Calculated properties

CsIn$_{4}$I$_{5}$ [R$\bar{3}$m] by PET-OMat-S (machine-learned potential) -> ΔH$_{f}$ -0.79 eV per atom
SrLaBiZrO$_{6}$ [R3] by HSE06 hybrid DFT -> theoretical minimum direct band gap 4.819 eV, optical transition energy (median) 9.128 eV